Calculated properties

| Formula | Symmetry | Case | Method | Remark | Result |
|---|---|---|---|---|---|
| Ga5AlN2Sb4 | C2 | - | PET-MAD-S 1.6 (machine-learned potential) | - | shear modulus (Hill average) 40.09 GPa; Young's modulus (Hill average) 101.2 GPa; Poisson's ratio (Hill average) 0.263; longitudinal speed of sound in a polycrystal 4.627 km/s; transverse speed of sound in a polycrystal 2.625 km/s; elastic Debye temperature 314.0 K |
| InB4P3As2 | R3m | - | r²SCAN | - | density of states within about 0.2 eV of the Fermi level 0.157 states/eV per atom |
| Sr3WO6 | Fm-3m | at 3 GPa | LDA | - | mean electron mass 0.72 m_e |
| Sn2ZrS4Te2 | P-3m1 | - | BEEF-vdW | - | density of states within about 0.2 eV of the Fermi level 0.295 states/eV per atom |
| La2Mo4O15 | P21/c | (001) plane strained biaxially by +0.5% | GGA-PBEsol | - | energy relative to the unstrained cell 0.198 meV/atom; mean in-plane stress, positive in tension 0.450 GPa |
| TiInCl6 | R-3 | - | mBEEF | doubtful: it includes the strain energy of another functional's geometry | energy of formation -1.46 eV/atom |
| Al4GeO4 | Cmc21 | - | TASK | doubtful | hole mass (harmonic mean over directions) 4.542 m_e |
| Fe6CoPt2Ni | P4mm | at 5 GPa | r²SCAN | - | density of states within about 0.2 eV of the Fermi level 0.615 states/eV per atom; spin polarisation near the Fermi level -58.20 %; largest spin moment on one atom 3.259 μB |